Calculated properties

Ru adatom on a free-standing 1H-MoTe2 monolayer containing a single top-layer Te vacancy
functional: rev-vdW-DF2 on r2SCAN+rVV10 geometries
remark: the same calculation in r2SCAN+rVV10 missed its lab check
−ΔE_ads at the most stable site, relative to the free atom: 6.09 eV
ΔE_TS for atom permeation, referenced to the gas-phase atom: -3.02 eV
energy relative to an adatom on the pristine sheet at its deepest site: -3.07 eV
E_TS for penetration vs. adatom on the pristine sheet: -0.01 eV

one Cs atom on free-standing monolayer 1H-WSe2 with one W vacancy
functional: RPBE on r2SCAN+rVV10 geometries
remark: the same calculation in r2SCAN+rVV10 missed its lab check
−ΔE_ads at the most stable site, relative to the free atom: 2.30 eV
ΔE_TS for atom permeation, referenced to the gas-phase atom: 3.12 eV
energy relative to an adatom on the pristine sheet at its deepest site: -1.68 eV
E_TS for penetration vs. adatom on the pristine sheet: 3.75 eV

h-BN monolayer, free-standing, with a 21.8° tilt grain boundary of 5- and 7-membered rings with like-atom N-N bonds, and one Co atom
functional: HSE06+rVV10 on r2SCAN+rVV10 geometries
remark: the same calculation in r2SCAN+rVV10 missed its lab check
−ΔE_ads at the most stable site, relative to the free atom: 0.84 eV
energy relative to an adatom on the pristine sheet at its deepest site: -0.58 eV

one Cr atom on free-standing monolayer 1H-WSe2 with two Se vacancies, one in each face and as close as they can be
functional: rev-vdW-DF2 on r2SCAN+rVV10 geometries
remark: the same calculation in r2SCAN+rVV10 missed its lab check
−ΔE_ads at the most stable site, relative to the free atom: 2.35 eV
energy relative to an adatom on the pristine sheet at its deepest site: -1.46 eV